Calculated properties

Task: estimate the r2SCAN result for Ru-substituting S at the [001] symmetric tilt Σ5 (210) grain boundary in CsCl-type RuAl (Ru substitutional site, 1.5 Å off the boundary plane, 1 solute/1.19 nm²) (remark: not checked against measurements).
Answer: segregation energy relative to a substitutional site in bulk RuAl (negative = favorable segregation) -0.43 eV

Task: estimate the RPBE result for Si-for-Al substitution at the CSL interface of RuAl(110) and TiN(111) (Ti-terminated) (1 solute per 1.64 nm², 13:21 surface unit cell match, twist angle 11.3°, TiN strain 1.7% and -1.2%) (remark: not checked against measurements; an idealized interface, with no sites tried inside the TiN).
Answer: energy of the solute at its most stable segregation site minus that on a substitutional site in bulk RuAl -0.28 eV